First-principles data

Q: What does PBEsol at r2SCAN's lattice give for a hafnium-on-silicon substitution neighboring interstitial hydrogen in alpha-quartz silicon(IV) oxide (P3221) (q = -1, point group C1)?
A: The bond length r(H–Si) at the defect centre (72-site cell, one-point Brillouin-zone sampling) is 1.719 Å.

Q: What does r2SCAN + T-matrix and Boltzmann transport give for interstitial sodium in w-aluminium nitride (defect charge +1, conc. 1E20 cm-3, temp. 300 K, relaxation-time approx., w/o free-carrier scattering) (remark: this method missed its lab check on dopants that give free carriers; the defect's scattering is probably a little low)?
A: The cut-off frequency below which phonon modes account for 50% of the lattice heat conduction is 3.8 THz and the phonon mean-free-path threshold below which 50% of heat conduction occurs is 550 nm.

Q: What does rev-vdW-DF2 give for the reaction CHOH* → COH* + H* on Cu(111)?
A: The C-H bond length in the transition state (breaking bond) is 1.65 Å, the imaginary frequency of the transition state (magnitude, rigid slab) is 345 1/cm, the net adsorbate charge at the transition state from Bader analysis is -0.45 e and the ΔE_ZPE‡ for the forward reaction is -0.20 eV.

Task: estimate the transition-state theory on r2SCAN+rVV10 (no better than guessing on published processes) result for the initial uptake of bis(cyclopentadienyl)ruthenium after the inhibitor acetylacetone (enol) (100 Pa; a layer with a one-molecule gap in each cell wherever it stays) on bare Ru(0001) surface relative to amorphous SiO2 with 4.1 OH nm⁻² (precursor gas at 10 Pa) (remark: this method missed its lab check on sticking probabilities; first steps on ideal surfaces, not a film's selectivity; one patch of a glass that a learned potential made; the slab has a lower form; this approach missed its lab check on selectivity; uptake on Ru(0001) may be too high).
Answer: log10 of the ratio of the uptake rate on Ru(0001) to that on SiO2 at 150 °C 18.2, log10 of the ratio of the uptake rate on Ru(0001) to that on SiO2 at 250 °C 14.6 and log10 of the ratio of the uptake rate on Ru(0001) to that on SiO2 at 350 °C 12.1

Task: estimate the PBE0-D3(BJ) result for the gas-phase reaction SiMe3(OMe) → SiHMe3 + HCHO.
Answer: transition-state imaginary wavenumber (magnitude) 465 1/cm, breaking C-H bond length in the transition state 1.370 Å, breaking Si-O bond length in the transition state 2.247 Å and transition-state Si-H bond length (bond being formed) 1.626 Å

Q: What does rev-vdW-DF2//r2SCAN+rVV10 give for tetrakis(dimethylamido)hafnium adsorbed on a full inhibitor layer of hexafluoroacetylacetone (enol) (bound by Hhfac → C5HO2F6* + ½ H2; 2.0 per nm²) on bare W(110) (1.48 nm² cell) (remark: not checked against measurements)?
A: The molecular E_ads, negative for exothermic adsorption is -0.84 eV.

Task: estimate the HSE06 on r2SCAN+rVV10 geometries result for an antipolar o-ZrO2 (100) film (Pbca, freestanding, 6 cation layers thick) (3 adsorbed H2O per face per 27 Å² surface unit cell, indices based on a 10.1 × 5.3 × 5.1 Å unit cell) (remark: this method missed its lab check; some molecules are loosely bound and turn easily; sensitive to the arrangement of H; the k-mesh can miss a band edge).
Answer: ionisation energy I from bulk Ev (mean of top and bottom faces) 7.30 eV

Task: estimate the DFT-HSE06 result for near-interface V_O, SiO2 on the polar faces of GaN (interface 1 between GaN (Ga face, (0001)) and amorphous SiO2, 2.5 Å into the SiO2, 2 Si nearest neighbours, EF at VBM (GaN), with respect to O2 molecules) (remark: one site in one model; a lower state of another sort isn't counted; the defect moves or rebonds away from this site; a charge may be bound only by the small cell; not checked against measurements).
Answer: formation energy of the defect with charge q = +2 1.83 eV

Task: estimate the RPBE//r2SCAN+rVV10 result for the reaction Mg* + 2 F* + 2 SiBr4(g) → Mg vacancy + MgBr2(g) + 2 SiFBr3(g) at a top Mg atom (originally bonded to 5 F) on MgF2(110) (1.58 nm² cell) (remark: r2SCAN+rVV10 missed its lab check on which materials etch).
Answer: ΔE_rxn per atom removed (overall reaction) 2.94 eV

Task: estimate the RPBE//rev-vdW-DF2 result for the reaction Hhfac* → hfac* + H* on Rh(111) (Hhfac: hexafluoroacetylacetone (enol), hfac: hexafluoroacetylacetonate).
Answer: transition-state energy referenced to the vapor-phase reactant 1.08 eV

Q: What does DD-PBE0 give for interstitial oxygen in amorphous indium gallium oxide (In:Ga = 3:1) (at a site where it rests at charge 0 as a peroxide ion, with O bonded to Ga at 2.03 Å, Ga at 2.03 Å, In at 2.22 Å, and O bonded to In at 2.25 Å, In at 2.29 Å) (remark: a learned potential made the glass; not checked against measurements, and a related check on crystals missed; one site in one model)?
A: The (2-/0) level's depth below the conduction band minimum is 1.12 eV and the (2-/0) level relative to the valence band maximum is 1.98 eV.

Task: estimate the ωB97M-V//ωB97X-D3(BJ) result for the gas-phase ion-pair formation e⁻ + VO(OiPr)2 → VO(OiPr)⁻ + OiPr⁺ (rearranged) + e⁻ (remark: not checked against measurements).
Answer: thermodynamic threshold (T = 0 K) 8.54 eV

Task: estimate the optB88-vdW//rev-vdW-DF2 result for the reaction Ti(N(CH3)2)* → Ti(CH3NCH2)* + H* on N/Ti-terminated TiN(100) (remark: the same calculation in rev-vdW-DF2 missed its lab check; the barrier may be too low, as DFT didn't follow the whole path; the top lies below the separated reactants or products).
Answer: forward activation barrier from the adsorbed reactant 0.50 eV

Q: What does PBEsol (partly with r2SCAN force constants) + T-matrix and Boltzmann transport give for La on Ga's site in ZnInGaO4 (R3m) (ordered model, neutral, 1e20 defects/cm³, averaged over directions) (remark: the same calculation in r2SCAN missed its lab check; the real, disordered material conducts heat much less well)?
A: The 300 K lattice thermal conductivity with phonon MFPs boundary-limited to 20 nm is 4.57 W/m-K, the 300 K lattice thermal conductivity with phonon MFPs boundary-limited to 100 nm is 7.33 W/m-K and the 300 K lattice thermal conductivity with phonon MFPs boundary-limited to 1000 nm is 11.9 W/m-K.

Q: What does DFT-r2SCAN give for an O atom (bonded to 3 In and 1 Zn; 2.93 Å from the defect) at interstitial H (charge -1; as a hydroxyl; nearest metals Zn at 2.4 Å, In at 2.5 Å, In at 2.6 Å, In at 2.9 Å and In at 3.1 Å) in amorphous In-Ga-Zn oxide (In:Ga:Zn = 5:1:3) (remark: not checked against measurements; a learned potential made the glass; it may ionize in a larger cell; metals trap two of the electrons, and in HSE06 such forms are almost never as stable as charge +1; includes a lasting rearrangement of the glass; without the cell's charged background, about 0.2 eV higher per unit of positive charge; with the core hole its sign may differ)?
A: The initial-state oxygen 1s core-electron binding energy minus its mean value in the film without defects is -0.03 eV and the initial-state contribution to the O 1s binding energy shift, referenced to the same atom with no defect present is 0.03 eV.

Task: estimate the DFT-r2SCAN result for a freestanding 2.9 nm (100) film of copper dialuminide (CuAl2) (I4/mcm) (29 atomic layers, symmetric Al termination, as-cut d12 = 1.09 Å to the subsurface Al layer, T = 300 K, I ∥ [001], atomic-sphere projection).
Answer: layer-resolved ballistic conductance fraction (layer 13 from the top, Al plane) 2.4 %, layer-resolved ballistic conductance fraction (layer 14 from the top, Al plane) 2.5 % and layer-resolved ballistic conductance fraction (layer 15 from the top, Cu plane) 6.0 %

Task: estimate the r2SCAN-D4/SMD//B3LYP-D4 result for the aqueous cleavage of the B-N bond of B(OH)2-NHB(NH2)2 (a cluster model of boron nitride) by F⁻ (3 additional explicit H₂O, etchant at 1 mol L⁻¹, alternative pathway (associative) rather than the lowest found) (remark: this method missed its lab check).
Answer: activation free energy at 25 °C (largest rise from the reactants or any earlier minimum) 71.4 kJ/mol

Task: estimate the r2SCAN+rVV10 result for a Cl atom (bonded to Si; Cl-Si 2.04 Å; one of 4 alike) of intact adsorbed Si2Cl6 on amorphous Si3N4 with 4.3 NH2 and 4.3 NH per nm² (coverage 0.86 per nm²) (remark: one small patch, and a learned potential made the glass; the surface is metastable, as it has a lower form).
Answer: Δz above the uppermost heavy atom of the adsorbate-free surface 3.7 Å

Q: What does DFT-r2SCAN give for antisite oxygen on the nitrogen sublattice in disilicon dinitride oxide (Si2N2O) (Cmc21) (charge state +1)?
A: The Si Bader charge averaged over 2 atoms located 3.2 Å from the center of the defect is 3.13 e and the Bader effective charge of an individual Si atom at a distance of 3.5 Å from the defect center is 3.13 e.

Q: What does CCSD(T)//ωB97X-D3(BJ) give for bond scission in a free IrH(CO)3 molecule to form IrH(CO)2 and CO (remark: not checked against measurements)?
A: The bond dissociation energy (BDE) at 0 K is 1.88 eV.

Q: What does HSE06 on r2SCAN geometries give for an O atom (bonded to 3 In and 1 Zn; 3.39 Å from the defect) at interstitial H (charge +1; as a hydroxyl; nearest metals In at 2.4 Å, In at 2.8 Å, In at 2.8 Å, In at 2.9 Å and Ga at 3.0 Å) in amorphous In-Ga-Zn oxide (In:Ga:Zn = 4:1:1) (remark: such values missed their lab check; a learned potential made the glass)?
A: The oxygen-17 quadrupolar coupling C_Q is -2.33 MHz.

Q: What does PBEsol + a wind-force scattering model give for the exchange of a solute Hf atom with a neighboring Ru vacancy in elemental ruthenium (Ru) (P63/mmc) (jump vector (0.33, 0.67, 0.5) in fractional coordinates, jump length 2.64 Å) (remark: the same calculation in r2SCAN missed its lab check; its sign is often wrong in transition metals)?
A: The electron-wind parameter K = ρZ_wind for I ∥ jump vector, counted negative when the wind drives the atom along the electron flow is 78 μΩ·cm.

Task: estimate the rev-vdW-DF2 result for CH3C(CH)NCCHN adsorbed on Al/Co-terminated CoAl(110).
Answer: shortest adsorbate-to-substrate C–Co bond distance 1.96 Å, shortest adsorbate-to-substrate C–Al bond distance 1.96 Å, shortest adsorbate-to-substrate N–Al bond distance 1.88 Å, shortest adsorbate-to-substrate N–Co bond distance 1.94 Å, longest carbon-carbon bond length in the adsorbate 1.50 Å and longest C–N bond in the adsorbed species 1.43 Å

Task: estimate the HSE06 (relaxed in HSE06) result for interstitial fluorine in amorphous indium zinc oxide (In:Zn = 1:5) (site where it relaxes to a fluoride ion in the -1 charge state, d(F–Zn) = 2.10 Å, d(F–In) = 2.21, 2.28 Å, EF = EC, μ_F = ½E(F2)) (remark: a learned potential made the glass; not checked against measurements; one site in one model).
Answer: formation energy at charge -1 -3.27 eV